Computed values

Calculations on zinc blende Ga0.75Sc0.25N with La on 16.7% of the cation sites (stress-free, one quasi-random Ga28Sc12La8N48 cell) with LDA (remark: not checked against measurements) yield an a-axis length of 4.696 angstrom.
Calculations on a rocksalt (RS) GaN supercell with 12.5 substitutional Zn atoms per 100 cation sites and 4.17 compensating vacancies per 100 N sites (zero stress, one Ga₄₂Zn₆N₄₆ special quasirandom structure (SQS)) with PBEsol (remark: not checked against measurements) yield an a-axis length of 4.257 angstrom.
With LDA, we obtain for wurtzite AlN with Zn on 8.33% of the cation sites and Zr on 8.33% of the cation sites ((0001) film at +3% biaxial strain, one quasi-random Al40Zn4Zr4N48 cell) (remark: not checked against measurements) an a-axis length of 3.241 angstrom and a c of 4.843 angstrom.
Calculations on rutile-type TiO₂ with 2 Si substituted for Ti per 8 formula units (one SQS supercell relaxed to zero stress, Cm symmetry, parent rutile axes, a ≤ b) with r2SCAN+rVV10 (remark: not checked against measurements) yield a unit-cell dimension a of 4.519 angstrom, a unit-cell edge length b of 4.519 angstrom, a lattice constant c of 2.883 angstrom, a V/f.u. of 29.42 Å3 and a largest deviation of α, β or γ from 90° of 1.4 degrees.
Calculations on Zn-Si co-doped h-BN-like AlN (8.33% Zn, 8.33% Si of cation sites), constrained to be planar (zero stress, one Al₄₀Zn₄Si₄N₄₈ special quasirandom structure (SQS)) with r2SCAN+rVV10 (remark: not checked against measurements) yield an a-axis length of 3.284 angstrom and a c of 4.173 angstrom.
Calculations on (Sc, F) co-substituted perovskite SrTiO₃ (1 Sc on Ti sites and 1 F on O sites per 4 formula units) (configuration: lowest-energy found, stress: none, space group: Pm, axes: pseudocubic (a ≤ b ≤ c)) with LDA (remark: not checked against measurements) yield a unit-cell dimension a of 3.855 angstrom, a unit-cell edge length b of 3.897 angstrom, a lattice constant c of 3.926 angstrom, a V/f.u. of 58.98 Å3, an average cation–anion–cation bond angle between linked octahedra of 166.7 degrees and a largest deviation of α, β or γ from 90° of 0.1 degrees.
Calculations on wurtzite-structure GaN containing 16.7 at.% lithium and 16.7 at.% niobium relative to total cations (zero stress, one Ga₃₂Li₈Nb₈N₄₈ special quasirandom structure (SQS)) with r²SCAN (remark: not checked against measurements) yield an a-axis length of 3.263 angstrom and a c of 5.147 angstrom.
Calculations on layered hexagonal (held flat) Al0.67Sc0.33N with Gd on 8.33% of the cation sites (stress-free, one quasi-random Al28Sc16Gd4N48 cell) with LDA (remark: not checked against measurements) yield an a-axis length of 3.467 angstrom and a c of 4.337 angstrom.
Calculations on polar orthorhombic (Pca21) Hf₀.₅Zr₀.₅O₂ with Eu on 6.25% of the cation sites and compensating vacancies on 1.56% of the O sites (zero stress, one Hf₁₅Zr₁₅Eu₂O₆₃ special quasirandom structure (SQS)) with PBEsol (remark: not checked against measurements) yield an a-axis length of 5.261 angstrom, a cell parameter b of 5.054 angstrom and a c of 5.089 angstrom.
With HSE06, we obtain for wurtzite-structure AlN containing 12.5 at.% beryllium and 12.5 at.% zirconium relative to total cations (zero stress, one Al₃₆Be₆Zr₆N₄₈ special quasirandom structure (SQS)) (remark: not checked against measurements) an a-axis length of 3.158 angstrom and a c of 4.916 angstrom.
Calculations on wurtzite GaN doped with 33.3% Y on the cation sites ((0001) film, -2% biaxial strain, one Ga₃₂Y₁₆N₄₈ SQS) with r²SCAN (remark: not checked against measurements) yield an a-axis length of 3.337 angstrom and a c of 5.428 angstrom.
Calculations on MgCu2-type ZrW₂ with r²SCAN yield a unit cell dimension a of 7.630 angstrom. As measured, it has a = 7.63 Å (C15).
With r2SCAN+rVV10, we obtain for cubic rocksalt (B1) AlN with calcium and vanadium substituting 4.17% and 2.08% of the cations, respectively (zero stress, one Al₄₅Ca₂VN₄₈ special quasirandom structure (SQS)) (remark: not checked against measurements) an a-axis length of 4.078 angstrom.
Calculations on Al₀.₆₇Sc₀.₃₃N in the flat-layer P6_3/mmc-type hexagonal structure (planarity imposed), 8.33% of cation sites occupied by B (in-plane cell vectors of the wurtzite phase's (0001) plane scaled by +3% biaxial strain, one special quasi-random Al₂₈Sc₁₆B₄N₄₈ cell) with r²SCAN (remark: not checked against measurements) yield an a-axis length of 3.345 angstrom and a c of 4.470 angstrom.
With r2SCAN+rVV10, we obtain for rutile TiO₂ ((111) film strained 50% of the way to the lattice of SnO2, space group Cc, the ideal rutile cell's axes a ≤ b) (remark: not checked against measurements) a unit-cell dimension a of 4.656 angstrom, a unit-cell edge length b of 4.656 angstrom, a lattice constant c of 2.956 angstrom, a V/f.u. of 32.01 Å3 and a largest deviation of α, β or γ from 90° of 1.7 degrees.
With PBEsol, we obtain for Ce-doped polar orthorhombic (Pca2_1) HfO₂ with Ce on 12.5% of cation sites, the dopants filling adjacent cation planes normal to the polar phase's c axis in turn (Hf₂₈Ce₄O₆₄ cell at its equilibrium lattice parameters) an a-axis length of 5.264 angstrom, a cell parameter b of 5.076 angstrom and a c of 5.099 angstrom.